r2SCAN+rVV10 predicts that Ba3V2O5I2 (space group I4/mmm) has a D$_{calc}$ of 5.85 g cm⁻³, an E$_{hull}$ (compound itself excluded from the hull) of 86 meV/atom and an E$_{coh}$ of 5.45 eV per atom.

As measured, MoO4Zn (P-1) has a density of 4.34 g/cm³. r2SCAN predicts that MoO$_4$Zn (space group I$\bar{4}$) has a D$_{calc}$ of 2.50 g cm⁻³, an E$_{hull}$ (compound itself excluded from the hull) of 43 meV/atom and an E$_{coh}$ of 5.02 eV per atom.

r2SCAN gives LiRuZn$_2$ (space group Fm$\bar{3}$m) a D$_{calc}$ of 7.52 g cm⁻³, an E$_{coh}$ of 2.82 eV per atom and a N(E$_F$) of 0.41 per eV per atom.

PBE gives Sr2NBr (space group R-3m) a D$_{calc}$ of 4.47 g cm⁻³, an E$_{hull}$ (compound itself excluded from the hull) of -150 meV/atom and an E$_{coh}$ of 3.76 eV per atom.

r2SCAN predicts that F$_3$Ni (space group P312) has a D$_{calc}$ of 4.74 g cm⁻³, an E$_{hull}$ (compound itself excluded from the hull) of 27 meV/atom and an E$_{coh}$ of 3.75 eV per atom.

r2SCAN predicts that RbAgCuF5 (space group C2/c) has a D$_{calc}$ of 4.76 g cm⁻³, an E$_{hull}$ (compound itself excluded from the hull) of 30 meV/atom, an E$_{coh}$ of 3.46 eV per atom and a N(E$_F$) of 0.14 per eV per atom.

r2SCAN gives SmRuSi (space group P4/nmm) a D$_{calc}$ of 7.72 g cm⁻³, an E$_{hull}$ (compound itself excluded from the hull) of -31 meV/atom and a N(E$_F$) of 0.75 per eV per atom.

PBE gives SSbU (space group I4/mmm) a D$_{calc}$ of 9.27 g cm⁻³, an E$_{hull}$ (compound itself excluded from the hull) of 50 meV/atom, an E$_{coh}$ of 4.89 eV per atom and a N(E$_F$) of 1.44 per eV per atom.

Measurements on Se (phase not stated) find a density of 4.82 g/cm³ (given as specific gravity). r2SCAN+D3 predicts that Se (space group P3$_1$21) has a D$_{calc}$ of 5.92 g cm⁻³, an E$_{hull}$ (compound itself excluded from the hull) of 205 meV/atom and a N(E$_F$) of 0.11 per eV per atom.

r2SCAN predicts that AgCsO$_2$ (space group Cmcm) has a D$_{calc}$ of 4.68 g cm⁻³, an E$_{hull}$ (compound itself excluded from the hull) of -39 meV/atom and an E$_{coh}$ of 3.07 eV per atom.

PBE gives MnNiSi (space group P$\bar{6}$2m) a D$_{calc}$ of 6.49 g cm⁻³, an E$_{hull}$ (compound itself excluded from the hull) of 25 meV/atom, an E$_{coh}$ of 4.86 eV per atom and a N(E$_F$) of 0.49 per eV per atom.

PBE gives Au$_3$In (space group Pmmn) (spin-restricted) a D$_{calc}$ of 15.46 g cm⁻³, an E$_{coh}$ of 2.98 eV per atom and a N(E$_F$) of 0.32 per eV per atom.